First-principles data

Formula, Symmetry, Case, Theory, Remark, Result
"cleavage of bromine from surface-bound SiHBr2, with SiHBr and Br both staying adsorbed, on Mo5Si3(110) terminated by silicon", -, -, r2SCAN+rVV10//rev-vdW-DF2, the same calculation in rev-vdW-DF2 missed its lab check, E_a from the adsorbed reactant 0.86 eV
amorphous In-Zn-O with In:Zn = 1:2, -, "O atom (bonded to 1 In and 2 Zn; to 1 In and 3 Zn without the defect; 2.16 Å from the defect) at an O vacancy holding one H (charge +1; as H on metal; the missing O was bonded to 1 In and 3 Zn; nearest metals Zn at 1.9 Å, Zn at 1.9 Å, In at 2.4 Å, Zn at 2.8 Å and In at 3.0 Å)", HSE06 on r2SCAN geometries, such values missed their lab check; a learned potential made the glass; includes a lasting rearrangement of the glass, ¹⁷O QCC (C_Q) 4.00 MHz
wurtzite AlN, P63mc, "Zr on Al's site, charge 0, spin 1/2, about Cs symmetry, nucleus: Al with 4 N at 1.87 to 1.92 Å, 2.95 Å from the atom with the most spin, mean of 2 alike", r2SCAN on HSE06 geometries, the isotropic part lacks core polarization, a_iso(²⁷Al) 5.60 MHz; ²⁷Al anisotropic hyperfine constant b (A∥ = a + 2b) -0.56 MHz
OH-terminated α-cristobalite SiO2(101) bearing 4.9 single Si–OH groups per square nanometer, -, "N atom (in a molecule with no bond to the surface; bonded to 2 H and Si; accepting an H bond from O, donating an H bond to O) of intact adsorbed SiMe3(NH2), coverage = 0.61/nm2", r2SCAN+rVV10, -, bond length d(N-H) 1.02 Å; bond length d(N-Si) 1.77 Å; H···acceptor distance of the hydrogen bond accepted from O 1.61 Å; donated H-bond length (H···O) 2.25 Å; perpendicular height above the outermost heavy atom of the adsorbate-free substrate 1.6 Å
wurtzite ZnO, -, "tellurium substituting for oxygen, overall spin moment 0 μB when the defect charge is +4, 1 μB when it is +3, metastable arrangement when it is +3", HSE06, "the same atoms are lower as another defect; a lower electronic state was found; one charge is never the lowest (negative U); an unsure charge correction; one vibration describes it poorly; such barriers missed their lab check, and real ones can be far lower", "Marcus activation energy for electron capture by the defect in charge state +4 0.05 eV; classical hole-capture energy barrier from the crossing of the configuration-coordinate curves, initial charge +3 0.45 eV; Marcus barrier for hole capture in charge state +3 0.18 eV"
"copper (100) surface, bare before adsorption, with 1.0 × 10¹⁴ S atoms/cm² adsorbed", -, "reaction 1/2 S2(g) → S(surface), surface unit cell of 1.01 nm²", rev-vdW-DF2//r2SCAN+rVV10, r2SCAN+rVV10 missed its lab check, ΔE_r averaged over coverage from 0 to this value -2.47 eV
amorphous Si3N4 with 4.3 NH2 and 4.3 NH per nm², -, "etch step (*N)2(*NH)SiF + HF(g) + NH3(g) → (*N)2SiF2 + *NH2 + NH3(g) (HF breaking the Si-N back bond (to *NH), with NH3 as the proton's relay), at the Si that starts bonded to F at 1.61, N at 1.70, N at 1.78 and N at 1.82 Å, whose 1.70 Å bond breaks, 1.16 nm² cell", r2SCAN+rVV10, "one patch of a glass that a learned potential made; one site of one small amorphous model; other bonds change too; the saddle covers only a later part of the step; the saddle may be that of another motion; the surface is metastable, as it has a lower form", zero-point correction to the activation barrier (from the start of the path) -0.03 eV; ΔZPE (separated reactants → TS) 0.17 eV
InP, P63mc, "wurtzite structure, in shear on (0001) along [2-1-10], other stresses relaxed", PBEsol, not checked against measurements, γ_eng at τ_peak 28 %
"Ce-substituted Pca2₁ HfO2, 6.25% of cation sites", -, "(001) film with ε_xx = ε_yy = +1% in the film plane, one Hf30Ce2O64 SQS supercell, homogeneous reversal via space group Pbcm, O atoms traversing the cation planes", LDA, the same calculation in r2SCAN+rVV10 missed its lab check; real films switch at far lower fields, "E_c (intrinsic, max. path slope, forward) 17.0 MV/cm; homogeneous-switching coercive field from the path's steepest slope, backward 17.0 MV/cm"
Ir transport along the (10-12)/[1-210] symmetric tilt grain boundary in hexagonal close-packed Ru, -, -, r2SCAN, this method missed its lab check, energy of the segregated solute minus that at its most stable site in bulk Ru 0.03 eV
the aqueous cleavage of the Ge-O bond of Ge(OH)3-OSiH3 (a cluster model of SiGe's oxide) by F⁻, -, "2 further explicit waters, etchant at 1 mol/L, associative path", PBE0-D3(BJ)/SMD//B3LYP-D4, this method missed its lab check; the change with temperature is unreliable, common logarithm of the transition-state theory (TST) rate per bond per second in 1 molar etchant at 80 °C 5.0
"Ce-substituted Pca2₁ Hf0.5Zr0.5O2, 12.5% of cation sites", -, "ε_xx = ε_yy = -2% referred to the polar phase's (001) plane, this phase's own lowest-energy orientation, one SQS realization, Hf14Zr14Ce4O64", r2SCAN+rVV10, not checked against measurements, total energy relative to the ferroelectric orthorhombic (Pca2_1) film -24.1 meV per formula unit
fluorite CaF2, -, "migration of the tin interstitial, path: the lowest for long-range travel, charge +2", HSE06, depends on the cell's size; not checked against measurements, activation barrier for hopping 2.61 eV
"slab model of the antipolar orthorhombic Pbca HfO2 (211) surface (free-standing, 5 cation layers)", -, "Miller indices referred to a 10.0 × 5.2 × 5.0 Å cell, NH substituted for O, 4 per 89 Å² surface cell on each side", r2SCAN+rVV10, not checked against measurements; sensitive to the arrangement of H; the k-mesh can miss a band edge, E_ea relative to the bulk conduction-band edge (mean of both sides) 1.78 eV
Si2N2O, Cmc21, "Al on Si's site next to B on Si's site, charge 0, spin 1, about C1 symmetry, nucleus: Si with 1 O at 1.60 Å and 3 N at 1.70 to 1.81 Å, 4.29 Å from the atom with the most spin", PBEsol on HSE06 geometries, -, Voronoi atomic spin population ρ 0.002 electrons
amorphous Ga-Zn-O with Ga:Zn = 5:1, -, "O atom (bonded to 3 Ga; 3.99 Å from the defect) (the lower in coupling of 2 such) at interstitial H (charge +1; as a hydroxyl; nearest metals Ga at 2.3 Å, Ga at 2.4 Å, Ga at 2.5 Å, Ga at 2.6 Å and Ga at 3.4 Å)", LAK on r2SCAN geometries, such values missed their lab check; a learned potential made the glass; includes a lasting rearrangement of the glass, ¹⁷O QCC (C_Q) 4.54 MHz
Ta_Ti-doped cubic SrTiO3 (Pm-3m) at 3.7% Ti-site occupancy (6.2×10^20 cm^-3), -, "periodically doped with neutral impurities, r2SCAN cell parameters from before doping, excluding SOC", TASK on r2SCAN geometries, not checked against measurements; forms that distort the whole host were lower, doping-induced shift of the lowest sublevel of the split valence band edge -0.153 eV; spectral weight of the lowest VBM-derived level 13 %; doping-induced shift of the second-lowest sublevel of the split valence band edge -0.034 eV; spectral weight of the second-lowest VBM-derived level 87 %
P on Si's site with added H near the interface of Si3N4 on Si(001), -, 9.3 Å into the Si from interface 1, HISS, one site in one model; shallow levels aren't counted; the passivant doesn't stay bonded at the defect; its depth differs with its charge, most stable defect charge state with the Fermi energy at the top of the silicon valence band 2 e; stable charge q with the Fermi energy at the bottom of the Si conduction band 0.00 e
MoF6 adsorbed on Si-terminated tetragonal MoSi2(112) precovered with 6.5 Cl per nm², -, 1.24 nm² cell, rev-vdW-DF2, "the surface itself rearranges; the layer rearranges into a higher form than its reference, and a lower one may exist; may include a further rebuilding of the surface", "shortest interfacial F–Si bond, adsorbate F to surface Si 1.71 Å; longest Mo–F bond in the adsorbed species 2.23 Å"
(2×1)-reconstructed Ge(100) surface with each dimer atom capped by a single Br, -, "etch step (*Ge)2(*GeBr)GeBr + MeOH(g) → (*Ge)2(*GeBr)Ge(OCH3) + HBr(g) (MeOH replacing Br), 1.28 nm² supercell", transition-state theory on rev-vdW-DF2//r2SCAN+rVV10, r2SCAN+rVV10 missed its lab check on barriers; the saddle may be that of another motion, log₁₀ of the barrier-crossing rate (s⁻¹ per free site) from the gas phase at 25 °C and 1 Torr -11.3; log₁₀ of the barrier-crossing rate (s⁻¹ per free site) from the gas phase at 250 °C and 1 Torr -6.1; log₁₀ of the barrier-crossing rate (s⁻¹ per free site) from the gas phase at 600 °C and 1 Torr -3.2; log base 10 of the per-second reaction rate constant of the adsorbed species at 25 °C -4.8; log base 10 of the per-second reaction rate constant of the adsorbed species at 250 °C 1.5
amorphous In-Ga-Zn-O (In:Ga:Zn = 2:3:1), -, "O atom (bonded to 1 In, 1 Ga and 2 Zn; 2.90 Å from the defect) at an O vacancy (charge +2; the missing O was bonded to 2 Ga and 1 Zn; nearest metals Ga at 2.0 Å, Zn at 2.1 Å, Zn at 2.7 Å, Ga at 3.2 Å and Ga at 3.2 Å)", r2SCAN, "not checked against measurements; a learned potential made the glass; includes a lasting rearrangement of the glass; without the cell's charged background, about 0.2 eV higher per unit of positive charge; with the core hole its sign may differ", initial-state contribution to the O 1s binding energy shift from the average over O atoms in the defect-free film 0.23 eV; initial-state oxygen 1s core-electron binding energy minus that of the same atom without the defect 0.23 eV
TS of the ligand exchange MoO2Br2(g) + SiCl(CH3)3(g) → MoO2BrCl(g) + SiBr(CH3)3(g), -, reaction path with 2S+1 = 1, ωB97X-D3(BJ), -, imaginary-mode wavenumber (magnitude) 146 cm⁻¹; net Hirshfeld charge on the first reactant moiety -0.09 e
"Cl-doped amorphous In-Zn-O (one Cl_O, In:Zn = 5:1)", -, site average, r2SCAN, a learned potential made the glass; not checked against measurements; a lower hop is often missed; one hop doesn't show how mobile it is, minimum hopping barrier E_b of Cl in charge state +1 1.98 eV
diamond cubic Si, "Fd-3m, no. 227", "boron-gallium pair (B_{Si}–Ga_{Si}), net magnetization 0 μB (q = 0), 1 μB (q = -1)", DD-r2SCAN, the spin is unsure, ΔQ in the one-dimensional configuration coordinate diagram (0/-1) 3.78 amu^½ Å; maximum displacement of any atom between the q = 0 and q = -1 geometries 0.42 Å